A Zn atom (with a share of the trapped electrons; neighbours O at 1.95, 2.04 and 2.11 Å; nearest metal Zn at 2.48 Å; 1.89 Å from the defect) at an O vacancy holding one H (charge -1; as H on metal; the missing O was bonded to 1 In and 3 Zn; nearest metals Zn at 1.9 Å, Zn at 2.0 Å, Zn at 2.1 Å, In at 2.1 Å and Zn at 3.0 Å) in amorphous In-Zn oxide (In:Zn = 1:3) was studied in r²SCAN (remark: not checked against measurements; a learned potential made the glass; it may ionize in a larger cell; metals trap two of the electrons, and in HSE06 such forms are almost never as stable as charge +1; without the cell's charged background, about 0.2 eV higher per unit of positive charge; with the core hole its sign may differ), where its initial-state Zn 1s core-level binding energy shift relative to the Zn average in the defect-free film equals 0.71 eV and its change in the atom's initial-state Zn 1s binding energy on introducing the defect equals 0.42 eV.
A Zn atom (bonded to 5 O; 3.00 Å from the defect) at an O vacancy holding one H (charge -1; as H on metal; the missing O was bonded to 1 In and 3 Zn; nearest metals In at 1.4 Å, Zn at 2.2 Å, Zn at 2.4 Å, Zn at 3.0 Å and In at 3.2 Å) in am-InGaZnO4 was studied in r²SCAN (remark: not checked against measurements; a learned potential made the glass; metals trap two of the electrons, and in HSE06 such forms are almost never as stable as charge +1; includes a lasting rearrangement of the glass; without the cell's charged background, about 0.2 eV higher per unit of positive charge; with the core hole its sign may differ), where its initial-state Zn 1s core-level binding energy shift relative to the Zn average in the defect-free film equals 0.47 eV and its change in the atom's initial-state Zn 1s binding energy on introducing the defect equals 0.41 eV.
A Zn atom (bonded to 5 O; 4.00 Å from the defect) at an O vacancy holding one H (charge -1; as H on metal; the missing O was bonded to 4 Zn; nearest metals Zn at 1.9 Å, Zn at 2.1 Å, Zn at 2.1 Å, Zn at 2.8 Å and Zn at 3.0 Å) in amorphous In-Ga-Zn oxide (In:Ga:Zn = 1:1:4) was studied in r²SCAN (remark: not checked against measurements; a learned potential made the glass; it may ionize in a larger cell; metals trap two of the electrons, and in HSE06 such forms are almost never as stable as charge +1; without the cell's charged background, about 0.2 eV higher per unit of positive charge; with the core hole its sign may differ), where its initial-state Zn 1s core-level binding energy shift relative to the Zn average in the defect-free film equals -0.22 eV and its change in the atom's initial-state Zn 1s binding energy on introducing the defect equals -0.09 eV.
Within r²SCAN, a Zn atom (bonded to 3 O and 1 H; to 4 O without the defect; 1.76 Å from the defect) at an O vacancy holding one H (charge +1; as H on metal; the missing O was bonded to 1 In and 3 Zn; nearest metals Zn at 1.6 Å, Zn at 2.3 Å, In at 2.3 Å, Zn at 2.9 Å and Zn at 3.6 Å) in amorphous indium zinc oxide with an atomic In:Zn ratio of 1:2 (remark: not checked against measurements; a learned potential made the glass; includes a lasting rearrangement of the glass; without the cell's charged background, about 0.2 eV higher per unit of positive charge; with the core hole its sign may differ) is found to have an initial-state Zn 1s core-level binding energy shift relative to the Zn average in the defect-free film of 0.50 eV and a change in the atom's initial-state Zn 1s binding energy on introducing the defect of 0.45 eV.
A Zn atom (neighbours O at 1.90, 1.95 and 2.02 Å; H at 1.68 Å; nearest metal Zn at 2.63 Å; 1.68 Å from the defect) at interstitial H (charge -1; as H on metal; nearest metals Zn at 1.7 Å, Zn at 1.7 Å, In at 2.5 Å, Ga at 3.0 Å and Zn at 3.2 Å) in amorphous In-Ga-Zn oxide (In:Ga:Zn = 2:1:1) was studied in r²SCAN (remark: not checked against measurements; a learned potential made the glass; usually not the lowest form at this charge; without the cell's charged background, about 0.2 eV higher per unit of positive charge; with the core hole its sign may differ), where its initial-state Zn 1s core-level binding energy shift relative to the Zn average in the defect-free film equals -0.25 eV and its change in the atom's initial-state Zn 1s binding energy on introducing the defect equals -0.14 eV.
Within r²SCAN, a Zn atom (bonded to 4 O; 3.86 Å from the defect) at interstitial H (charge -1; as H on metal; nearest metals In at 1.8 Å, Zn at 1.9 Å, In at 2.7 Å, Zn at 2.8 Å and Zn at 3.6 Å) in amorphous 5:1:3 indium-gallium-zinc oxide (remark: not checked against measurements; a learned potential made the glass; usually not the lowest form at this charge; without the cell's charged background, about 0.2 eV higher per unit of positive charge; with the core hole its sign may differ) is found to have an initial-state Zn 1s core-level binding energy shift relative to the Zn average in the defect-free film of -0.09 eV and a change in the atom's initial-state Zn 1s binding energy on introducing the defect of -0.06 eV.
A Zn atom (bonded to 4 O; 2.92 Å from the defect) at an O vacancy holding two H (charge 0; as two H on metals; the missing O was bonded to 2 Ga and 1 Zn; nearest metals Ga at 1.8 Å, Zn at 1.9 Å, Ga at 2.2 Å, Zn at 3.2 Å and Ga at 3.2 Å) in amorphous gallium zinc oxide with an atomic Ga:Zn ratio of 1:1 was studied in r²SCAN (remark: not checked against measurements; a learned potential made the glass; with the core hole its sign may differ), where its initial-state Zn 1s core-level binding energy shift relative to the Zn average in the defect-free film equals -0.16 eV and its change in the atom's initial-state Zn 1s binding energy on introducing the defect equals 0.02 eV.
A Zn atom (neighbours O at 2.01, 2.04, 2.05, 2.19 and 2.33 Å; nearest metal Zn at 2.93 Å; 2.93 Å from the defect) at interstitial H (charge +1; as a hydroxyl; nearest metals Ga at 2.4 Å, Zn at 2.5 Å, Zn at 2.8 Å, Zn at 2.9 Å and Zn at 2.9 Å) in amorphous In-Ga-Zn oxide (In:Ga:Zn = 1:3:2) was studied in r²SCAN (remark: not checked against measurements; a learned potential made the glass; without the cell's charged background, about 0.2 eV higher per unit of positive charge; with the core hole its sign may differ), where its initial-state Zn 1s core-level binding energy shift relative to the Zn average in the defect-free film equals 0.43 eV and its change in the atom's initial-state Zn 1s binding energy on introducing the defect equals 0.26 eV.
A Zn atom (bonded to 5 O; 3.53 Å from the defect) at an O vacancy (charge 0; the missing O was bonded to 3 In; nearest metals In at 1.9 Å, In at 2.5 Å, In at 2.5 Å, In at 3.1 Å and In at 3.3 Å) in amorphous In-Zn oxide (In:Zn = 5:1) was studied in r²SCAN (remark: not checked against measurements; a learned potential made the glass; it may ionize in a larger cell; with the core hole its sign may differ), where its initial-state Zn 1s core-level binding energy shift relative to the Zn average in the defect-free film equals -0.07 eV and its change in the atom's initial-state Zn 1s binding energy on introducing the defect equals 0.05 eV.
Within r²SCAN, a Zn atom (bonded to 4 O; 2.34 Å from the defect) at interstitial H (charge -1; as H on metal; nearest metals Zn at 1.7 Å, In at 2.1 Å, Zn at 2.3 Å, Ga at 2.6 Å and In at 3.2 Å) in amorphous 1:1:2 indium-gallium-zinc oxide (remark: not checked against measurements; a learned potential made the glass; usually not the lowest form at this charge; without the cell's charged background, about 0.2 eV higher per unit of positive charge; with the core hole its sign may differ) is found to have an initial-state Zn 1s core-level binding energy shift relative to the Zn average in the defect-free film of 0.12 eV and a change in the atom's initial-state Zn 1s binding energy on introducing the defect of -0.17 eV.
Within r²SCAN, a Zn atom (bonded to 4 O; 2.46 Å from the defect) at an O vacancy holding one H (charge +1; as H on metal; the missing O was bonded to 1 In and 3 Zn; nearest metals Zn at 1.7 Å, In at 2.2 Å, Zn at 2.4 Å, Zn at 2.5 Å and In at 3.3 Å) in amorphous indium zinc oxide with an atomic In:Zn ratio of 1:1 (remark: not checked against measurements; a learned potential made the glass; without the cell's charged background, about 0.2 eV higher per unit of positive charge; with the core hole its sign may differ) is found to have an initial-state Zn 1s core-level binding energy shift relative to the Zn average in the defect-free film of 0.22 eV and a change in the atom's initial-state Zn 1s binding energy on introducing the defect of 0.47 eV.
A Zn atom (bonded to 4 O; 2.50 Å from the defect) at an O vacancy holding one H (charge +1; as H on metal; the missing O was bonded to 2 Ga and 1 Zn; nearest metals Ga at 1.8 Å, Zn at 1.9 Å, Zn at 2.5 Å, Ga at 3.2 Å and Zn at 3.6 Å) in amorphous gallium zinc oxide with an atomic Ga:Zn ratio of 1:2 was studied in r²SCAN (remark: not checked against measurements; a learned potential made the glass; includes a lasting rearrangement of the glass; without the cell's charged background, about 0.2 eV higher per unit of positive charge; with the core hole its sign may differ), where its initial-state Zn 1s core-level binding energy shift relative to the Zn average in the defect-free film equals 0.68 eV and its change in the atom's initial-state Zn 1s binding energy on introducing the defect equals 0.63 eV.